DFT results

Compound; Symmetry; Method; Result
AgAu4Ge3Sr2; P-4m2; r²SCAN; "nearest neighbours (Au–Ge) 2.51 Å; nearest neighbours (Ag–Au) 2.69 Å; nearest neighbours (Sr–Au) 3.43 Å"
As3La8NSe4; R-3m; r²SCAN+rVV10; "nearest neighbours (La–N) 2.79 Å; nearest neighbours (La–As) 2.99 Å; nearest neighbours (La–Se) 3.04 Å"
PTe5Y5; C2/m; r²SCAN+rVV10; "nearest neighbours (Y–P) 2.80 Å; nearest neighbours (Y–Te) 2.99 Å"
Al2B2Fe3; Cmmm; r²SCAN; "nearest neighbours (B–B) 1.75 Å; nearest neighbours (Fe–B) 2.12 Å; nearest neighbours (Al–B) 2.32 Å; nearest neighbours (Fe–Al) 2.50 Å"
Ce2NiSe4; P2_1/m; r²SCAN; "nearest neighbours (Ni–Se) 2.30 Å; nearest neighbours (Ce–Se) 2.96 Å"
Cs2PbCl6 (cesium hexachloroplumbate(IV)); Fm-3m; r²SCAN+rVV10; "nearest neighbours (Pb–Cl) 2.54 Å; nearest neighbours (Cs–Cl) 3.66 Å"
Cu4Ni5; I4/mmm; r²SCAN; "nearest neighbours (Ni–Ni) 2.45 Å; nearest neighbours (Ni–Cu) 2.47 Å"
C2Ge2Nb3Ti; P3m1; r²SCAN; "nearest neighbours (Ti–C) 2.15 Å; nearest neighbours (Nb–C) 2.19 Å; nearest neighbours (Ti–Ge) 2.71 Å; nearest neighbours (Nb–Ge) 2.72 Å"
Sc2Mg2Ag2AuTl; P-4m2; r²SCAN; "nearest neighbours (Mg–Ag) 2.89 Å; nearest neighbours (Sc–Ag) 2.89 Å; nearest neighbours (Sc–Au) 2.89 Å; nearest neighbours (Mg–Tl) 2.99 Å"
Pd2Te3; Cmcm; r²SCAN+rVV10; nearest neighbours (Pd–Te) 2.61 Å
Mg4Pt2Cu; R-3m; r²SCAN; "nearest neighbours (Mg–Pt) 2.63 Å; nearest neighbours (Mg–Cu) 2.73 Å"
Al2Ir3Mn; P4/mmm; r²SCAN; "nearest neighbours (Ir–Al) 2.56 Å; nearest neighbours (Mn–Ir) 2.65 Å"
LuO6PuRa2; Fm-3m; r²SCAN+U; "nearest neighbours (Pu–O) 2.14 Å; nearest neighbours (Lu–O) 2.21 Å; nearest neighbours (Ra–O) 3.08 Å"
CuAgAu2; P4/mmm; r²SCAN; "nearest neighbours (Cu–Au) 2.68 Å; nearest neighbours (Ag–Ag) 2.89 Å"
CoLa4LiO8; Cmmm; r²SCAN+U; "nearest neighbours (Co–O) 1.84 Å; nearest neighbours (Li–O) 1.91 Å; nearest neighbours (La–O) 2.36 Å"
Cl2F2InNa; P2/c; r²SCAN; "nearest neighbours (In–F) 2.05 Å; nearest neighbours (Na–F) 2.26 Å; nearest neighbours (In–Cl) 2.52 Å"
Br2PSc2; P-3m1; r²SCAN+rVV10; "nearest neighbours (Sc–P) 2.59 Å; nearest neighbours (Sc–Br) 2.77 Å"
CoCuSe6; P-1; r²SCAN; "nearest neighbours (Se–Se) 2.33 Å; nearest neighbours (Co–Se) 2.36 Å; nearest neighbours (Cu–Se) 2.42 Å"
GaPH4Cl4; I41/a; r²SCAN+rVV10; "nearest neighbours (P–H) 1.39 Å; nearest neighbours (Ga–Cl) 2.18 Å"
AsClF6Pd; P1; r²SCAN+rVV10; "nearest neighbours (As–F) 1.70 Å; nearest neighbours (Pd–F) 2.07 Å; nearest neighbours (Pd–Cl) 2.31 Å"
Cs2MnS4Sn; Fddd; r²SCAN+rVV10; "nearest neighbours (Sn–S) 2.40 Å; nearest neighbours (Mn–S) 2.44 Å; nearest neighbours (Cs–S) 3.62 Å"
F7Pb2Rh; P2_1/c; r²SCAN; "nearest neighbours (Rh–F) 1.96 Å; nearest neighbours (Pb–F) 2.36 Å"
CoO6RuSr3; C2/c; r²SCAN+U; "nearest neighbours (Ru–O) 1.95 Å; nearest neighbours (Co–O) 2.09 Å; nearest neighbours (Sr–O) 2.46 Å"
Au2Cu2Ga; C2/c; r²SCAN; "nearest neighbours (Cu–Ga) 2.54 Å; nearest neighbours (Au–Ga) 2.65 Å"
La6NO5; C2/m; r²SCAN; "nearest neighbours (La–N) 2.56 Å; nearest neighbours (La–O) 2.57 Å"
AlGe3Sr; I4mm; r²SCAN; "nearest neighbours (Al–Ge) 2.57 Å; nearest neighbours (Sr–Ge) 3.38 Å"
CeRb2Se4Tl; P2/m; r²SCAN+rVV10; "nearest neighbours (Tl–Se) 2.91 Å; nearest neighbours (Ce–Se) 2.93 Å; nearest neighbours (Rb–Se) 3.39 Å"
Bi3Na3Sr2Yb; Amm2; r²SCAN+rVV10; "nearest neighbours (Na–Bi) 3.11 Å; nearest neighbours (Yb–Bi) 3.32 Å; nearest neighbours (Sr–Bi) 3.50 Å"
Li4Ti3V3Sb2O16; P1; r²SCAN+U; "nearest neighbours (V–O) 1.77 Å; nearest neighbours (Ti–O) 1.85 Å; nearest neighbours (Li–O) 1.92 Å; nearest neighbours (Sb–O) 2.03 Å"
Ba2NiGa7; P-4m2; r²SCAN; "nearest neighbours (Ga–Ga) 2.55 Å; nearest neighbours (Ni–Ga) 2.55 Å; nearest neighbours (Ba–Ga) 3.42 Å"
IrRh5; Cmmm; r²SCAN; "nearest neighbours (Rh–Ir) 2.68 Å; nearest neighbours (Rh–Rh) 2.68 Å"
EuRhIrSi2; I-4m2; r²SCAN; "nearest neighbours (Ir–Si) 2.39 Å; nearest neighbours (Rh–Si) 2.39 Å; nearest neighbours (Eu–Si) 3.18 Å"